low-density non-crystalline InGaZnO4 (mass density 5.53 g/cm³), In atom (with a share of the trapped electrons; neighbours O at 2.10, 2.20, 2.20 and 2.41 Å; nearest metal Zn at 2.58 Å; 4.55 Å from the defect) at interstitial H (charge -1; as a hydroxyl; nearest metals Zn at 2.4 Å, Zn at 2.5 Å, Zn at 2.7 Å, In at 3.2 Å and Ga at 3.3 Å) by HSE06 ΔSCF on r²SCAN geometries (remark: not checked against measurements; a learned potential made the glass; it may ionize in a larger cell; metals trap two of the electrons, and in HSE06 such forms are almost never as stable as charge +1; includes a lasting rearrangement of the glass; without the cell's charged background, about 0.2 eV higher per unit of positive charge) → ΔBE(In 3d) relative to the In mean in the defect-free film -0.73 eV
non-crystalline In-Ga oxide of metal composition In:Ga = 3:1, In atom (neighbours O at 2.10, 2.10, 2.12, 2.17 and 2.21 Å; nearest metal In at 3.17 Å; 2.52 Å from the defect) at an O vacancy (charge +2; the missing O was bonded to 3 In and 1 Ga; nearest metals Ga at 1.9 Å, In at 2.3 Å, In at 2.5 Å, In at 2.5 Å and In at 3.4 Å) by HSE06 ΔSCF on r²SCAN geometries (remark: not checked against measurements; a learned potential made the glass; includes a lasting rearrangement of the glass; without the cell's charged background, about 0.2 eV higher per unit of positive charge) → ΔBE(In 3d) relative to the In mean in the defect-free film 0.18 eV
non-crystalline In-Zn oxide of metal composition In:Zn = 1:1, In atom (neighbours O at 2.15, 2.17, 2.19 and 2.24 Å; H at 1.80 Å; nearest metal Zn at 2.96 Å; 1.8 Å from the defect) at interstitial H (charge -1; as H on metal; nearest metals In at 1.8 Å, Zn at 2.3 Å, Zn at 2.7 Å, Zn at 2.9 Å and Zn at 3.0 Å) by r²SCAN ΔSCF (remark: not checked against measurements; a learned potential made the glass; usually not the lowest form at this charge; includes a lasting rearrangement of the glass; without the cell's charged background, about 0.2 eV higher per unit of positive charge) → ΔBE(In 3d) relative to the In mean in the defect-free film -0.29 eV
a-Al2O3/a-InGaZnO4 stack, In atom (bonded to 4 O at 2.06 to 2.12 Å; 2.5 Å from the defect's centre; 0.4 Å into the amorphous Al2O3 from the interface) at an O vacancy (charge +2; 2.0 Å into the amorphous Al2O3 from the interface) in a stack by r²SCAN ΔSCF on HSE06 geometries (remark: atoms' shifts narrowly missed their lab check; one small model of the interface; includes a wider rearrangement of the stack; the band offset between the layers probably has the wrong sign; not converged with the cell's size) → In 3d core-level shift with respect to the mean binding energy in the interior of a-InGaZnO4 without the defect 0.69 eV
amorphous In2O3, In atom (with a share of the trapped electrons; neighbours O at 2.15, 2.23, 2.24, 2.36 and 2.36 Å; nearest metal In at 2.85 Å; 3.03 Å from the defect) at interstitial H (charge -1; as a hydroxyl; nearest metals In at 2.2 Å, In at 2.4 Å, In at 2.5 Å, In at 3.0 Å and In at 3.4 Å) by r²SCAN ΔSCF (remark: not checked against measurements; a learned potential made the glass; it may ionize in a larger cell; metals trap two of the electrons, and in HSE06 such forms are almost never as stable as charge +1; without the cell's charged background, about 0.2 eV higher per unit of positive charge) → ΔBE(In 3d) relative to the In mean in the defect-free film -0.11 eV
amorphous multicomponent oxide with In, Ga and Zn cations in a mole ratio of 5:1:3, In atom (neighbours O at 2.09, 2.09, 2.12, 2.17 and 2.18 Å; nearest metal Zn at 3.21 Å), pristine, quenched model 1 by LAK ΔSCF on r²SCAN geometries (remark: not checked against measurements; a learned potential made the glass) → ΔBE(In 3d) relative to the In mean in the defect-free film 0.08 eV
amorphous multicomponent oxide with In, Ga and Zn cations in a mole ratio of 10:1:1, In atom (with a share of the trapped electrons; neighbours O at 2.16, 2.23, 2.33 and 2.64 Å; nearest metal In at 3.03 Å; 3.27 Å from the defect) at an O vacancy holding one H (charge -1; as H on metal; the missing O was bonded to 2 In and 1 Ga; nearest metals Ga at 2.0 Å, In at 2.7 Å, In at 3.0 Å, In at 3.1 Å and In at 3.4 Å) by HSE06 ΔSCF on r²SCAN geometries (remark: not checked against measurements; a learned potential made the glass; it may ionize in a larger cell; metals trap two of the electrons, and in HSE06 such forms are almost never as stable as charge +1; includes a lasting rearrangement of the glass; without the cell's charged background, about 0.2 eV higher per unit of positive charge) → ΔBE(In 3d) relative to the In mean in the defect-free film -0.61 eV